Relaxed structures from a DFT study of interstitial Si near the interface of SiO2 on Si(001) (model 3)

They can include metastable forms and reference structures, such as a clean host or a free molecule. Learned potentials proposed many of the starting structures, and made any amorphous part.

A periodic cell (H6O69Si134, charge +2), relaxed in r2SCAN:
209
Lattice="10.8886 0 0 0 10.8886 0 0.5359 0.1607 30.0152" pbc="T T T"
O 2.813 8.21 0.14
O 8.324 2.722 0.236
Si 4.418 4.103 0.635
Si 1.658 7.119 0.584
Si 3.932 9.331 0.611
Si 1.299 1.304 0.705
Si 7.461 7.394 0.75
Si 9.153 9.107 0.737
Si 7.264 1.573 0.762
Si 9.439 3.794 0.811
Si 2.83 5.427 1.826
Si 5.588 8.23 1.923
Si 2.846 0.059 1.959
Si 8.334 5.541 1.952
Si 0.107 8.229 1.965
Si 5.699 2.783 2.061
Si 8.325 10.862 2.087
Si 0.059 2.647 2.157
Si 4.233 6.784 3.236
Si 4.243 1.403 3.316
Si 1.501 4.115 3.299
Si 1.474 9.597 3.332
Si 7.003 4.19 3.386
Si 9.727 6.811 3.359
Si 6.854 9.588 3.385
Si 9.651 1.295 3.501
Si 2.874 8.182 4.615
Si 5.553 0.066 4.746
Si 2.872 2.769 4.665
Si 8.317 2.769 4.745
Si 0.181 5.462 4.715
Si 5.576 5.501 4.702
Si 8.296 8.196 4.666
Si 0.17 10.882 4.804
Si 4.224 4.123 6.043
Si 1.537 6.846 6.037
Si 4.198 9.547 6.04
Si 1.53 1.416 6.076
Si 6.935 1.422 6.083
Si 9.704 4.113 6.079
Si 6.95 6.858 6.059
Si 9.65 9.526 6.08
Si 8.31 0.044 7.42
Si 0.166 2.767 7.448
Si 5.581 2.781 7.42
Si 2.883 5.489 7.41
Si 8.324 5.487 7.404
Si 0.151 8.179 7.405
Si 5.587 8.225 7.415
Si 2.873 10.925 7.415
Si 4.24 1.405 8.765
Si 9.68 1.394 8.786
Si 1.53 4.137 8.792
Si 6.961 4.132 8.763
Si 4.241 6.848 8.774
Si 9.691 6.831 8.774
Si 1.497 9.562 8.755
Si 6.949 9.584 8.785
Si 5.6 0.081 10.141
Si 2.896 2.761 10.13
Si 8.314 2.778 10.129
Si 5.623 5.5 10.123
Si 11.056 5.496 10.146
Si 2.872 8.223 10.11
Si 8.324 8.201 10.111
Si 11.037 10.908 10.131
Si 1.537 1.379 11.461
Si 6.963 1.431 11.517
Si 4.267 4.137 11.474
Si 9.676 4.142 11.481
Si 1.51 6.89 11.504
Si 6.978 6.853 11.494
Si 4.23 9.591 11.46
Si 9.657 9.559 11.485
Si 11.032 2.725 12.761
Si 2.948 5.542 12.803
Si 5.619 8.262 12.794
Si 8.297 10.908 12.845
Si 5.63 2.849 12.898
Si 8.345 5.508 12.874
Si 11.003 8.223 12.875
Si 2.873 10.911 12.854
Si 1.5 4.138 14.035
Si 9.697 1.373 14.138
Si 4.33 1.329 14.183
Si 4.302 6.928 14.174
Si 1.486 9.565 14.23
Si 6.936 9.562 14.237
Si 7.014 4.19 14.299
Si 9.666 6.869 14.282
Si 3.116 2.976 15.201
Si 8.382 2.714 15.534
Si 11.075 5.416 15.491
Si 2.876 8.207 15.539
Si 11.087 0.114 15.577
Si 5.811 5.792 15.603
Si 8.319 8.275 15.648
Si 5.619 10.916 15.664
O 1.217 1.227 16.357
Si 4.197 4.517 16.583
Si 10.034 3.779 16.788
Si 1.729 6.576 16.787
Si 7.267 1.186 16.933
Si 4.034 9.682 16.916
Si 9.486 9.86 16.947
Si 6.904 7.192 17.243
O 2.913 5.415 17.306
Si 0.714 2.25 17.544
O 8.353 10.953 17.462
H 3.087 10.625 17.574
O 4.729 3.886 18.034
H 9.548 4.287 18.079
O 6.64 2.024 18.2
O 2.025 3.045 18.154
O 1.028 7.07 18.172
O 10.047 8.989 18.221
Si 5.348 8.535 18.423
O 10.913 1.302 18.655
Si 6.111 3.396 18.859
O 7.28 4.516 18.858
O 9.468 6.438 18.911
Si 10.585 7.625 18.935
Si 2.703 4.318 18.962
Si 7.882 6.042 19.122
O 6.002 9.731 19.348
O 4.661 7.457 19.471
Si 10.71 1.144 20.256
O 5.512 3.159 20.315
O 11.032 8.016 20.428
O 9.125 1.007 20.589
O 7.678 6.301 20.713
O 0.561 10.666 20.721
O 4.657 0.716 20.778
Si 5.57 10.276 20.827
O 0.467 2.458 20.921
Si 4.428 7.545 21.096
O 3.062 2.723 21.201
Si 4.601 2.244 21.302
O 2.931 7.02 21.406
Si 10.873 9.306 21.402
O 4.693 9.095 21.517
O 6.922 10.659 21.602
O 1.427 4.755 21.693
O 9.281 9.511 21.658
Si 8.497 10.925 21.746
Si 1.608 3.134 21.842
O 5.454 6.616 21.912
Si 6.951 6.07 22.162
Si 2.286 5.928 22.424
O 6.938 4.498 22.573
O 5.226 2.446 22.767
O 0.777 9.062 22.772
O 8.79 0.75 23.149
O 3.503 5.148 23.143
O 1.426 2.573 23.328
O 7.624 6.915 23.362
Si 6.225 3.439 23.588
O 1.407 6.653 23.552
Si 0.633 8.004 23.991
H 1.871 3.018 24.06
O 9.978 7.639 24.178
O 7.279 2.518 24.376
Si 8.111 1.141 24.558
O 5.37 4.274 24.676
Si 3.953 5.041 24.688
Si 8.538 7.167 24.684
O 7.142 10.796 24.991
O 2.769 4.146 25.348
O 4.091 6.508 25.333
O 1.232 8.618 25.336
O 8.678 5.769 25.504
O 9.328 1.402 25.581
O 7.95 8.34 25.643
O 5.425 8.796 25.748
H 2.825 10.532 25.803
Si 6.872 9.515 25.955
O 0.76 2.692 26.22
Si 4.529 7.62 26.433
Si 2.119 9.412 26.434
Si 10.155 2.228 26.691
Si 2.052 3.548 26.672
O 9.336 3.595 27.005
Si 8.962 5.176 26.988
O 3.204 8.338 27.026
O 3.134 2.588 27.384
O 5.298 4.144 27.433
O 6.944 10.12 27.464
O 1.675 4.794 27.617
O 10.201 6.021 27.641
O 5.382 6.821 27.565
O 1.136 9.994 27.582
O 5.422 1.438 27.72
O 7.611 5.375 27.846
O 10.357 1.201 27.933
Si 4.6 2.796 28.026
Si 6.027 5.438 28.115
Si 6.17 0.214 28.491
Si 0.582 5.546 28.538
Si 11.041 10.772 28.598
O 9.935 9.731 29.178
O 1.354 6.758 29.282
H 7.714 7.319 29.332
O 5.08 10.208 29.29
O 7.224 0.908 29.496
O 4.459 3.076 29.62
O 10.901 4.469 29.593
H 2.344 2.391 29.707
O 5.782 5.347 29.722
O 0.955 0.33 29.928

A periodic cell (H6O69Si134, charge +1, net moment 1 μB), relaxed in r2SCAN:
209
Lattice="10.8886 0 0 0 10.8886 0 0.5359 0.1607 30.0152" pbc="T T T"
O 2.816 8.212 0.135
O 8.325 2.726 0.229
Si 4.422 4.104 0.642
Si 1.663 7.122 0.589
Si 3.932 9.334 0.619
Si 1.305 1.308 0.71
Si 9.16 9.111 0.745
Si 7.268 1.576 0.766
Si 9.439 3.797 0.813
Si 7.467 7.399 0.756
Si 2.833 5.429 1.823
Si 5.591 8.235 1.922
Si 2.849 0.06 1.963
Si 8.339 5.543 1.953
Si 0.113 8.231 1.966
Si 5.706 2.785 2.061
Si 8.329 10.868 2.087
Si 0.059 2.649 2.155
Si 4.238 6.787 3.238
Si 4.251 1.406 3.316
Si 1.505 4.116 3.297
Si 1.477 9.598 3.339
Si 7.008 4.192 3.39
Si 9.734 6.813 3.359
Si 6.859 9.592 3.386
Si 9.656 1.298 3.505
Si 2.88 8.183 4.616
Si 5.56 0.069 4.746
Si 2.882 2.773 4.659
Si 8.322 2.772 4.745
Si 0.187 5.464 4.714
Si 5.581 5.503 4.701
Si 8.303 8.199 4.662
Si 0.176 10.887 4.805
Si 4.23 4.125 6.045
Si 1.543 6.848 6.039
Si 4.205 9.55 6.041
Si 1.543 1.423 6.069
Si 6.942 1.424 6.085
Si 9.711 4.114 6.079
Si 6.957 6.861 6.055
Si 9.654 9.529 6.08
Si 2.881 0.043 7.412
Si 8.317 0.046 7.42
Si 0.183 2.769 7.438
Si 5.587 2.784 7.421
Si 2.889 5.491 7.412
Si 8.33 5.489 7.4
Si 0.157 8.184 7.403
Si 5.597 8.227 7.411
Si 1.501 9.574 8.748
Si 4.246 1.409 8.769
Si 9.699 1.402 8.774
Si 1.535 4.14 8.794
Si 6.968 4.136 8.761
Si 9.694 6.836 8.771
Si 4.247 6.855 8.773
Si 6.951 9.588 8.786
Si 5.609 0.086 10.144
Si 2.9 2.766 10.134
Si 8.339 2.78 10.11
Si 5.623 5.499 10.121
Si 11.061 5.504 10.146
Si 2.875 8.238 10.102
Si 8.327 8.204 10.11
Si 11.045 10.915 10.129
Si 1.541 1.381 11.469
Si 6.995 1.441 11.498
Si 4.276 4.135 11.479
Si 9.686 4.142 11.481
Si 1.525 6.901 11.49
Si 6.979 6.853 11.491
Si 4.23 9.602 11.464
Si 9.668 9.559 11.482
Si 11.046 2.737 12.773
Si 2.933 5.538 12.795
Si 5.613 8.259 12.79
Si 8.309 10.908 12.838
Si 5.654 2.822 12.869
Si 8.342 5.504 12.87
Si 11.015 8.224 12.868
Si 2.883 10.924 12.87
Si 1.532 4.144 14.037
Si 9.705 1.373 14.14
Si 4.333 1.383 14.166
Si 4.294 6.92 14.168
Si 1.484 9.571 14.234
Si 6.927 9.57 14.224
Si 7 4.187 14.288
Si 9.663 6.873 14.268
Si 3.079 2.952 15.265
Si 8.373 2.712 15.522
Si 11.067 5.413 15.463
Si 2.872 8.202 15.538
Si 11.059 0.088 15.598
Si 5.787 5.779 15.611
Si 8.298 8.266 15.631
Si 5.598 10.93 15.634
O 1.161 1.138 16.455
Si 4.176 4.492 16.555
Si 10.033 3.779 16.76
Si 1.713 6.564 16.772
Si 7.249 1.181 16.916
Si 4.037 9.684 16.905
Si 9.447 9.838 16.931
Si 6.894 7.181 17.226
O 2.884 5.393 17.304
O 8.322 10.936 17.453
Si 0.687 2.247 17.563
H 3.094 10.617 17.582
O 4.712 3.88 18.026
H 9.54 4.288 18.049
O 6.625 2.017 18.19
O 1.961 3.045 18.245
O 1.011 7.067 18.158
O 10.01 8.973 18.215
Si 5.348 8.53 18.411
O 10.815 1.362 18.687
Si 6.086 3.388 18.844
Si 2.692 4.342 18.95
O 7.262 4.505 18.863
O 9.458 6.418 18.913
Si 10.565 7.612 18.917
Si 7.867 6.031 19.104
O 6.001 9.714 19.36
O 4.652 7.453 19.462
Si 10.657 1.156 20.276
O 5.493 3.147 20.306
O 11.017 8.007 20.413
O 9.076 1.006 20.628
O 7.662 6.302 20.7
O 0.514 10.665 20.704
O 4.644 0.705 20.779
Si 5.551 10.261 20.83
O 0.427 2.439 20.985
Si 4.413 7.536 21.082
O 3.041 2.701 21.222
Si 4.584 2.235 21.294
O 2.918 7.005 21.397
Si 10.846 9.297 21.379
O 4.661 9.085 21.514
O 9.254 9.486 21.65
O 6.89 10.632 21.638
O 1.411 4.741 21.712
Si 8.467 10.897 21.766
Si 1.593 3.119 21.863
O 5.441 6.617 21.91
Si 6.94 6.07 22.146
Si 2.276 5.919 22.42
O 6.929 4.499 22.563
O 0.758 9.06 22.75
O 5.22 2.441 22.758
O 3.495 5.146 23.144
O 8.783 0.695 23.179
O 1.433 2.578 23.361
O 7.617 6.91 23.353
O 1.403 6.657 23.549
Si 6.219 3.435 23.572
Si 0.625 8.009 23.974
H 1.897 3.034 24.073
O 9.972 7.642 24.174
O 7.282 2.516 24.356
Si 8.101 1.136 24.568
O 5.368 4.265 24.669
Si 3.954 5.038 24.685
Si 8.53 7.17 24.674
O 7.116 10.812 25.021
O 4.097 6.503 25.331
O 1.226 8.636 25.313
O 2.772 4.147 25.356
O 8.675 5.777 25.502
O 9.319 1.411 25.588
O 7.939 8.347 25.629
O 5.415 8.798 25.761
H 2.832 10.531 25.807
Si 6.862 9.515 25.967
O 0.759 2.696 26.233
Si 4.52 7.616 26.436
Si 2.111 9.414 26.425
Si 10.151 2.233 26.697
Si 2.054 3.55 26.68
O 9.332 3.603 27.003
Si 8.962 5.185 26.986
O 3.185 8.327 27.015
O 3.138 2.589 27.387
O 5.305 4.143 27.431
O 6.942 10.107 27.479
O 1.679 4.799 27.621
O 10.206 6.026 27.635
O 5.372 6.82 27.569
O 1.125 9.997 27.568
O 5.427 1.437 27.717
O 7.61 5.387 27.841
O 10.351 1.203 27.935
Si 4.607 2.795 28.029
Si 6.026 5.439 28.118
Si 6.17 0.214 28.499
Si 0.583 5.55 28.542
Si 11.042 10.775 28.598
O 9.94 9.734 29.182
O 1.353 6.762 29.284
H 7.724 7.325 29.336
O 5.073 10.216 29.295
O 7.226 0.912 29.496
O 4.469 3.076 29.619
O 10.897 4.471 29.587
H 2.354 2.4 29.718
O 5.787 5.346 29.723
O 0.971 0.337 29.915

A periodic cell (H6O69Si134, charge +1, net moment 1 μB), relaxed in r2SCAN:
209
Lattice="10.8886 0 0 0 10.8886 0 0.5359 0.1607 30.0152" pbc="T T T"
O 2.801 8.203 0.138
O 8.309 2.716 0.231
Si 4.397 4.115 0.627
Si 1.646 7.112 0.591
Si 3.923 9.323 0.612
Si 1.286 1.297 0.707
Si 9.134 9.111 0.735
Si 7.242 1.573 0.765
Si 9.424 3.787 0.813
Si 7.444 7.391 0.755
Si 2.809 5.42 1.832
Si 5.567 8.219 1.93
Si 2.828 0.046 1.96
Si 8.316 5.531 1.953
Si 0.084 8.218 1.96
Si 5.671 2.782 2.052
Si 8.293 10.856 2.088
Si 10.922 2.629 2.159
Si 4.21 6.773 3.249
Si 4.22 1.397 3.32
Si 1.478 4.097 3.306
Si 1.448 9.581 3.335
Si 6.977 4.178 3.39
Si 9.705 6.801 3.365
Si 6.83 9.576 3.397
Si 9.621 1.28 3.509
Si 2.841 8.164 4.623
Si 2.844 2.75 4.679
Si 0.152 5.443 4.723
Si 5.546 5.481 4.711
Si 8.267 8.178 4.677
Si 5.522 0.051 4.755
Si 8.283 2.751 4.751
Si 0.135 10.859 4.805
Si 1.491 1.389 6.08
Si 6.902 1.405 6.1
Si 4.195 4.107 6.063
Si 9.671 4.09 6.09
Si 1.506 6.827 6.053
Si 6.916 6.837 6.07
Si 4.161 9.53 6.052
Si 9.616 9.507 6.097
Si 5.545 2.759 7.443
Si 2.847 5.469 7.434
Si 8.284 5.457 7.417
Si 5.545 8.198 7.425
Si 11.002 8.155 7.423
Si 2.824 10.897 7.43
Si 8.271 10.909 7.439
Si 11.015 2.728 7.455
Si 4.182 1.386 8.776
Si 9.635 1.372 8.815
Si 1.49 4.095 8.797
Si 6.927 4.108 8.794
Si 4.203 6.832 8.807
Si 9.65 6.8 8.788
Si 1.452 9.537 8.784
Si 6.893 9.563 8.798
Si 5.526 0.054 10.148
Si 11.005 5.433 10.147
Si 8.268 8.171 10.113
Si 2.853 2.74 10.162
Si 8.268 2.743 10.173
Si 5.578 5.467 10.156
Si 2.818 8.197 10.154
Si 10.996 10.887 10.164
Si 1.49 1.365 11.505
Si 6.858 1.415 11.535
Si 4.233 4.102 11.524
Si 9.652 4.093 11.533
Si 1.481 6.786 11.5
Si 6.938 6.826 11.517
Si 9.6 9.518 11.489
Si 4.16 9.598 11.507
Si 10.939 8.102 12.812
Si 5.548 8.229 12.795
Si 8.193 10.873 12.813
Si 11.027 2.71 12.854
Si 2.891 5.465 12.871
Si 8.294 5.458 12.902
Si 2.823 10.938 12.935
Si 5.546 2.786 12.979
Si 9.574 1.335 14.103
Si 1.399 9.451 14.116
Si 1.55 4.055 14.194
Si 4.255 6.904 14.195
Si 6.843 9.546 14.228
Si 6.95 4.175 14.347
Si 9.64 6.795 14.299
Si 4.178 1.422 14.366
Si 10.857 10.749 15.402
Si 11.096 5.398 15.545
Si 2.795 8.203 15.502
Si 8.339 2.701 15.576
Si 8.235 8.212 15.587
Si 3.021 2.984 15.734
Si 5.729 5.762 15.652
Si 5.548 10.913 15.669
O 1.035 0.883 16.116
Si 10.118 3.683 16.815
Si 1.773 6.579 16.839
Si 7.224 1.148 16.933
Si 4.171 4.636 16.86
Si 3.957 9.662 16.89
Si 9.342 9.752 16.892
Si 0.816 2.013 17.249
O 2.325 2.617 17.24
Si 6.85 7.21 17.201
O 2.975 5.629 17.421
O 8.306 10.904 17.449
H 3.045 10.593 17.611
O 6.705 1.989 18.238
O 4.916 3.976 18.153
O 1.019 7.213 18.165
O 9.826 8.902 18.243
Si 5.324 8.569 18.386
O 11.186 1.226 18.567
O 7.444 4.5 18.819
Si 6.228 3.393 18.871
Si 10.329 4.603 18.946
O 9.56 6.256 18.904
Si 10.588 7.671 18.928
Si 7.79 6.067 19.094
O 5.962 9.822 19.25
O 4.754 7.506 19.517
Si 10.935 1.139 20.157
H 9.679 4.09 20.171
O 5.845 3.144 20.4
O 9.345 1.098 20.518
O 10.932 8.011 20.453
O 7.697 6.348 20.69
Si 5.639 10.379 20.746
O 0.69 10.628 20.674
O 4.689 0.791 20.786
O 0.724 2.465 20.76
O 3.284 2.947 21.058
Si 4.526 7.643 21.127
Si 4.749 2.336 21.27
Si 10.909 9.343 21.405
O 7.04 10.821 21.393
O 1.558 4.878 21.466
O 3.009 7.188 21.456
O 4.863 9.182 21.53
Si 1.814 3.263 21.648
Si 8.593 0.198 21.657
O 9.348 9.652 21.693
O 5.506 6.673 21.96
Si 7.003 6.122 22.174
Si 2.333 6.009 22.343
O 7.007 4.562 22.617
O 5.269 2.508 22.791
O 0.817 9.073 22.763
O 8.754 0.946 23.065
O 1.585 2.737 23.148
O 3.504 5.205 23.112
O 7.723 6.983 23.332
O 1.368 6.636 23.466
Si 6.25 3.508 23.615
H 2.008 3.177 23.894
Si 0.684 8.008 23.977
O 10.033 7.698 24.248
Si 8.112 1.205 24.522
O 7.27 2.587 24.456
O 5.38 4.373 24.666
Si 3.945 5.108 24.661
Si 8.58 7.211 24.697
O 7.18 10.816 24.925
O 2.775 4.194 25.319
O 4.055 6.575 25.311
O 1.363 8.596 25.294
O 9.351 1.408 25.534
O 8.684 5.802 25.501
O 7.966 8.377 25.643
O 5.446 8.825 25.712
H 2.828 10.584 25.839
Si 6.886 9.558 25.92
O 0.767 2.702 26.16
Si 4.551 7.657 26.418
Si 2.15 9.431 26.439
Si 2.049 3.567 26.627
Si 10.171 2.234 26.651
O 9.349 3.601 26.966
Si 8.964 5.18 26.978
O 3.256 8.394 27.055
O 3.125 2.605 27.343
O 5.293 4.146 27.413
O 6.937 10.17 27.423
O 5.41 6.825 27.519
O 1.65 4.791 27.591
O 10.193 6.025 27.646
O 1.099 9.96 27.55
O 5.387 1.439 27.722
O 7.609 5.355 27.834
O 10.372 1.202 27.889
Si 4.58 2.808 28.013
Si 6.024 5.438 28.098
Si 6.154 0.223 28.486
Si 0.574 5.536 28.54
Si 11.032 10.769 28.577
O 9.916 9.749 29.174
O 1.356 6.742 29.278
H 7.693 7.315 29.336
O 5.088 10.187 29.284
O 7.208 0.919 29.484
O 4.43 3.098 29.6
O 10.889 4.457 29.588
H 2.338 2.401 29.727
O 5.758 5.357 29.701
O 0.97 0.33 29.887

A periodic cell (H6O69Si134, charge +2), relaxed in r2SCAN:
209
Lattice="10.8886 0 0 0 10.8886 0 0.5359 0.1607 30.0152" pbc="T T T"
O 2.797 8.207 0.138
O 8.313 2.713 0.235
Si 4.399 4.11 0.602
Si 1.641 7.113 0.565
Si 3.923 9.327 0.59
Si 1.278 1.294 0.68
Si 7.243 1.568 0.741
Si 7.437 7.383 0.73
Si 9.126 9.108 0.705
Si 9.429 3.789 0.796
Si 2.811 5.42 1.827
Si 2.824 0.05 1.949
Si 8.309 5.532 1.949
Si 5.568 8.217 1.921
Si 5.668 2.777 2.047
Si 0.076 8.221 1.953
Si 8.296 10.85 2.083
Si 0.046 2.632 2.151
Si 4.205 6.777 3.232
Si 4.216 1.396 3.307
Si 1.477 4.104 3.296
Si 1.445 9.584 3.313
Si 6.97 4.178 3.374
Si 9.7 6.804 3.353
Si 6.828 9.576 3.384
Si 9.62 1.289 3.486
Si 2.838 8.167 4.626
Si 2.842 2.752 4.68
Si 0.149 5.447 4.722
Si 5.543 5.488 4.712
Si 8.264 8.18 4.682
Si 5.519 0.053 4.753
Si 8.279 2.753 4.752
Si 0.132 10.859 4.801
Si 1.501 6.83 6.046
Si 4.159 9.533 6.044
Si 1.485 1.393 6.07
Si 6.897 1.406 6.092
Si 4.192 4.113 6.055
Si 9.666 4.096 6.083
Si 6.912 6.84 6.067
Si 9.612 9.513 6.091
Si 5.542 2.764 7.448
Si 2.842 5.474 7.441
Si 8.28 5.459 7.425
Si 5.539 8.202 7.434
Si 11 8.158 7.431
Si 2.821 10.9 7.434
Si 8.265 10.914 7.448
Si 11.01 2.731 7.46
Si 4.177 1.391 8.773
Si 9.628 1.379 8.816
Si 1.484 4.1 8.796
Si 6.921 4.112 8.796
Si 4.197 6.837 8.809
Si 9.644 6.805 8.789
Si 1.449 9.541 8.784
Si 6.887 9.567 8.799
Si 8.262 8.174 10.124
Si 5.519 0.059 10.159
Si 2.847 2.745 10.17
Si 8.262 2.749 10.187
Si 11.001 5.438 10.159
Si 5.572 5.471 10.168
Si 2.813 8.203 10.168
Si 10.989 10.891 10.172
Si 1.483 1.369 11.505
Si 6.85 1.421 11.54
Si 4.225 4.105 11.529
Si 9.643 4.101 11.541
Si 1.476 6.792 11.508
Si 6.934 6.83 11.524
Si 9.595 9.523 11.495
Si 4.155 9.604 11.516
Si 10.932 8.107 12.827
Si 5.545 8.233 12.807
Si 8.186 10.88 12.824
Si 11.019 2.712 12.866
Si 2.882 5.467 12.883
Si 8.287 5.465 12.92
Si 2.812 10.946 12.947
Si 5.536 2.792 12.99
Si 9.569 1.338 14.11
Si 1.395 9.458 14.126
Si 1.537 4.06 14.201
Si 4.254 6.902 14.202
Si 6.842 9.548 14.237
Si 9.639 6.797 14.316
Si 4.17 1.428 14.372
Si 6.944 4.172 14.356
Si 10.852 10.757 15.419
Si 2.792 8.202 15.502
Si 8.346 2.716 15.589
Si 11.078 5.384 15.57
Si 8.233 8.218 15.602
Si 3.01 2.996 15.746
Si 5.728 5.764 15.662
Si 5.54 10.915 15.672
O 1.025 0.907 16.107
Si 1.757 6.589 16.845
Si 7.212 1.163 16.931
Si 10.095 3.698 16.867
Si 4.159 4.65 16.877
Si 3.956 9.657 16.891
Si 9.335 9.763 16.915
O 2.313 2.627 17.24
Si 6.865 7.196 17.217
Si 0.799 2.028 17.258
O 2.97 5.653 17.422
O 8.292 10.918 17.443
H 3.038 10.591 17.6
O 1.015 7.292 18.131
O 6.672 1.994 18.225
O 4.897 3.984 18.164
O 9.807 8.93 18.27
Si 5.325 8.56 18.387
O 11.197 1.212 18.568
O 7.429 4.496 18.802
Si 6.215 3.399 18.875
O 9.576 6.284 18.899
Si 10.582 7.688 18.933
Si 10.479 4.625 19.018
Si 7.84 6.042 19.09
O 5.957 9.817 19.246
O 4.741 7.5 19.505
H 9.617 4.114 20.122
Si 10.932 1.132 20.158
O 5.837 3.141 20.402
O 9.34 1.075 20.504
O 10.951 8.018 20.456
O 7.713 6.334 20.682
Si 5.639 10.367 20.748
O 0.699 10.632 20.688
O 4.696 0.782 20.794
O 0.706 2.462 20.769
O 3.276 2.93 21.059
Si 4.523 7.629 21.118
Si 4.745 2.328 21.274
Si 10.923 9.342 21.414
O 7.044 10.792 21.397
O 1.553 4.862 21.495
O 3.008 7.172 21.453
O 4.861 9.167 21.525
Si 8.597 0.182 21.653
Si 1.807 3.245 21.654
O 9.362 9.644 21.711
O 5.511 6.657 21.939
Si 7.009 6.111 22.157
Si 2.339 5.998 22.349
O 7.014 4.555 22.614
O 5.265 2.508 22.795
O 0.833 9.067 22.773
O 8.753 0.948 23.054
O 3.52 5.198 23.11
O 1.589 2.705 23.153
O 7.718 6.979 23.321
O 1.391 6.63 23.486
Si 6.255 3.506 23.609
H 2.031 3.142 23.889
Si 0.69 7.998 23.979
O 10.038 7.679 24.24
Si 8.112 1.203 24.508
O 7.272 2.585 24.458
O 5.394 4.374 24.672
Si 3.959 5.103 24.655
Si 8.58 7.204 24.678
O 7.182 10.814 24.918
O 2.791 4.186 25.319
O 4.056 6.567 25.317
O 1.346 8.587 25.311
O 9.347 1.4 25.532
O 8.676 5.796 25.491
O 7.972 8.37 25.633
O 5.449 8.822 25.706
H 2.824 10.582 25.828
Si 6.893 9.551 25.9
O 0.768 2.697 26.149
Si 4.553 7.657 26.409
Si 2.153 9.427 26.431
Si 10.171 2.232 26.635
Si 2.049 3.561 26.611
O 9.355 3.6 26.968
Si 8.959 5.176 26.961
O 3.263 8.397 27.056
O 3.116 2.598 27.347
O 5.285 4.147 27.413
O 6.942 10.161 27.412
O 5.411 6.831 27.523
O 1.648 4.784 27.583
O 10.184 6.026 27.64
O 1.119 9.963 27.564
O 5.391 1.441 27.715
O 7.61 5.346 27.833
O 10.376 1.208 27.887
Si 4.575 2.805 27.998
Si 6.025 5.439 28.082
Si 6.158 0.219 28.46
Si 0.571 5.536 28.514
Si 11.031 10.77 28.561
O 9.908 9.746 29.155
O 1.355 6.743 29.261
H 7.681 7.304 29.315
O 5.091 10.192 29.274
O 7.211 0.912 29.473
O 4.425 3.089 29.594
O 10.894 4.471 29.587
H 2.325 2.387 29.689
O 5.761 5.356 29.694
O 0.939 0.321 29.902
